Computed values

## clean, unfunctionalized surface of amorphous HfO2, reaction Hf(OtBu)4 → Hf(OtBu)3* + OtBu* (Hf(OtBu)4 = tetrakis(tert-butoxo)hafnium), 1.19 nm² cell
r2SCAN+rVV10 results
remark: one patch of a glass that a learned potential made
length of the new Hf-O bond in the product (shorter of two): 1.94 Å
length of the new Hf-O bond in the product (longer of two): 2.00 Å